Q: What does PBEsol+DMFT at 600 K with a fixed double counting, paramagnetic give for orthorhombic ThFe2SiC (Cmcm) (double counting: fixed, bands: pbesol, kelvin: 600)?
A: The DMFT gap in the paramagnetic phase is 0.0 eV, the DMFT quasiparticle mass enhancement m*/mb is 1.80, the γ_DMFT per f.u. is 24.5 mJ/(mol K²), the maximum persistent local magnetic moment along one axis in the paramagnetic state (DMFT) is 0.70 μB and the maximum root-mean-square z component of the instantaneous local moment in DMFT is 1.93 μB.

Task: estimate the r2SCAN+rVV10 result for trigonal BeMoO4 (beryllium molybdate) (P-3) (non-spin-polarized).
Answer: calculated band gap 4.29 eV

Q: What does r2SCAN+U give for triclinic NiPtGeO5 (P-1)?
A: The density is 8.14 g/cc and the energy relative to competing phases is 51 meV per atom.

Q: What does r2SCAN+U give for orthorhombic MoO(OH) (Pmn21)?
A: The magnetic moment per atom is 0.00 μ_B/atom.